Computed values

Q: What does r²SCAN give for CsTbS2 (space group I4/mcm)?
A: The E_form is -1.9 eV per atom.

Q: What does GGA-PBE give for MnFeF6 (space group P2_1/c)?
A: The E_form is -2.3 eV per atom.

Task: estimate the r2SCAN+U result for BaAgVO4 (space group P-3m1).
Answer: E_form -2.2 eV per atom

Q: What does r²SCAN give for Cs2Zn3N2S (space group C2/c)?
A: The E_form is -0.4 eV per atom.

Q: What does r²SCAN give for eta-carbide W6Ni6C?
A: The E_form is -0.1 eV per atom.

Task: estimate the r²SCAN result for zinc imide (space group Cc).
Answer: E_form -0.2 eV per atom

Task: estimate the r2SCAN+U result for FeRhO4 (space group I4_1md).
Answer: E_form -1.2 eV per atom

Task: estimate the r2SCAN+rVV10 result for CsMnZrAsS2 (space group Cmcm).
Answer: E_form -1.3 eV per atom